Simulation summary

Substitutional copper on the niobium site (Cu_{Nb}) in NbS (space group P3m1, No. 156) (1/18 substitution) was studied in PBEsol, where its substitution energy equals 1.64 eV.
Substitutional tungsten on the vanadium site (W_{V}) in NiVO4 (space group Imma, No. 74) (1/6 substitution) was studied in HSE06, where its theoretical largest Eg near the Fermi energy equals 0.496 eV, its theoretical highest occupied to lowest unoccupied eigenvalue gap equals 0.000 eV, its net spin magnetic moment per cell equals 7 μB and its maximum local spin moment equals 1.364 μB.
Within HSE06, Sc2S3 (space group Fddd, No. 70) is found to have a lattice parameter a of 7.417 Å, a cell length b of 10.41 Å, a unit-cell parameter c of 22.09 Å, a ρ of 2.898 g/cm³, an avg. NN distance rNN of 2.554 Å and a closest atom–atom distance of 2.551 Å. Experiment gives Sc2S3 (Fddd) a density of 2.897 g/cm³ (pycnometry).
A neutral bismuth vacancy (V_{Bi}) (site 3 of 3) in Sc2Bi3SbTe9 (space group P1, No. 1) (cell size N_atoms = 30) was studied in HLE16 (remark: doubtful: the moment doesn't fit the electron count, so bands are partly filled on this k-mesh), where its net spin magnetic moment per cell equals 1.398 μB and its maximum local spin moment equals 0.325 μB.
Within r2SCAN, Ta2Rh5Ni (space group Pbam, No. 55) is found to have an average DOS within approximately ±0.4 eV of the Fermi level of 0.615 states/eV per atom.
Within PBEsol, Ga3NPAs (space group P3m1, No. 156) is found to have a theoretical highest occupied to lowest unoccupied eigenvalue gap of 0.000 eV.
Within r²SCAN+D3(BJ), the (10-11) surface of Zr3O2 (space group R-3c) (6.9 Å film) is found to have a surface energy per unit area of 2.10 J m⁻².
Substitutional germanium on the indium site (Ge_{In}) in TaNb6In (space group Pm-3, No. 200) (1/4 substitution) was studied in r2SCAN, where its substitution energy equals -1.14 eV.
InVO4 (space group Cmcm, No. 63) was studied in DD-r²SCANH, where its theoretical electronic band gap equals 5.67 eV.
Within PET-MAD-S 1.6 (machine-learned potential), Y4N2STe2 (space group C2/m, No. 12) is found to have a Voigt–Reuss–Hill shear modulus of 35.14 GPa, a polycrystalline Young's modulus (Hill) of 88.61 GPa, a Hill-averaged Poisson ratio of 0.261, a vL (polycrystal) of 4.611 km s⁻¹, a shear sound speed (polycrystalline) of 2.623 km s⁻¹ and a Debye temperature from elastic constants of 300.0 K.
Within PBEsol, Cu8P (space group I4/mmm, No. 139) is found to have a wavenumber of the lowest-lying optical phonon at the Brillouin zone centre (negative if imaginary) of 120.0 1/cm.
Within HSE06, neutral antisite zinc on the beryllium sublattice (Zn_{Be}) (site 1 of 2) in Be2Cd2Zn3S7 (space group Cm, No. 8) (cell size N_atoms = 42) is found to have a theoretical largest Eg near the Fermi energy of 3.242 eV and a theoretical highest occupied to lowest unoccupied eigenvalue gap of 3.242 eV.
Within MACE-MPA-0 (machine-learned potential), a neutral lanthanum vacancy (V_{La}) in BeLa3CrS7 (space group P6_3, No. 173) (24-atom supercell, elemental reference states) (remark: not the ground state) is found to have a formation energy of 7.76 eV.
Substitutional copper on the ruthenium site (Cu_{Ru}) in orthorhombic RuB2 (1/8 substitution) was studied in r2SCAN, where its average DOS within approximately ±0.4 eV of the Fermi level equals 0.266 states/eV per atom.
A (11-20) slab of MgZrO3 (space group R-3, No. 148) (thickness t = 8.0 Å) was studied in OFR2, where its ionization energy equals 6.21 eV.
Within HSE06+D3, a two-dimensional crystal of CuBiSeTe (space group R-3m, No. 166) (2 ML) is found to have an avg. NN distance rNN of 2.720 Å, a thickness d from the bottommost to the topmost atom of 24.67 Å and an average layer-to-layer distance of 13.87 Å.
The (010) surface of Ta3V2Mo3 (space group Immm) (4.5 Å film) was studied in PBEsol, where its average DOS within approximately ±0.2 eV of the Fermi level equals 1.280 states/eV per atom.
Within rev-vdW-DF2, a (11-20) slab of BaPdZn2 (space group R3m, No. 160) (thickness t = 4.4 Å) is found to have an average DOS within approximately ±0.2 eV of the Fermi level of 0.622 states/eV per atom.
Substitutional iodine on the tellurium site (I_{Te}) (site 1 of 2) in SrCa5Te6 (space group C2/m, No. 12) (1/18 substitution) was studied in PBEsol (remark: doubtful), where its substitution energy equals 0.31 eV.
Co17NiP9 (space group Cm, No. 8) was studied in LDA, where its average DOS within approximately ±0.4 eV of the Fermi level equals 1.032 states/eV per atom, its DOS spin polarization near EF equals -37.27 % and its maximum local spin moment equals 0.817 μB.
Within LDA, substitutional indium on the tellurium site (In_{Te}) in KTeOF3 (space group P2_1, No. 4) (25% In-doped) is found to have a net spin magnetic moment per cell of 1 μB and a maximum local spin moment of 0.726 μB.
A (101) slab of ZrNb4Mn5 (space group P4/mmm, No. 123) (thickness t = 11.9 Å) was studied in PBEsol, where its surface energy per unit area equals 2.93 J m⁻².
Within r2SCAN, a neutral cadmium vacancy (V_{Cd}) (site 2 of 4) in ordered Cd0.5Zn0.5O (space group Cm, No. 8) (32-atom supercell, elemental reference states) is found to have a formation energy of 5.13 eV.
Neutral oxygen at an interstitial site (O_{i}) in AuAg12Sn6 (space group R-3, No. 148) (cell size N_atoms = 38) was studied in HISS, where its average DOS within approximately ±0.4 eV of the Fermi level equals 0.258 states/eV per atom.